Calculated properties

compound, case, theory, remark, result
"thermal atomic layer deposition of ruthenium from (p-cymene)(1,3-cyclohexadiene)ruthenium and O₂ on the Ru(101̄1) surface", "doses: 10 Pa for 2 s then 100 Pa for 10 s, with 5 s purges, chd: 1,3-cyclohexadiene, cymene: p-cymene", a mean-field microkinetic model on rev-vdW-DF2 (worse than guessing on published processes), "this model missed its lab check; the model has no sink for the precursor's carbon, so any that stays limits growth; saturation is unsure, as dense layers rebuild the surface; self-limited growth", net growth per cycle of ruthenium at a deposition temperature of 300 °C 1.1 atoms/nm²; net growth per cycle of ruthenium at a deposition temperature of 400 °C 1.1 atoms/nm²
Mo(110) (clean), "band of the C-H stretch of CH2 bonded to two Mo and O (the higher in wavenumber of 2 such; one mode per cell) at the reacting site after the step OMe* → H2C=O* + H* (earlier: OMe is adsorbed alone), 1.1 nm² per periodic cell", rev-vdW-DF2, such values missed their lab check in r2SCAN+rVV10; the product may have lower forms, band position (harmonic approximation) 2938 cm^-1